First-principles data

orthorhombic ZnCoVTi2Si in Pmmn | r2SCAN | formation energy per atom: -0.4 eV per atom
triclinic RhCoFeSbAs4 in P1 | r²SCAN+rVV10 | formation energy per atom: -0.3 eV per atom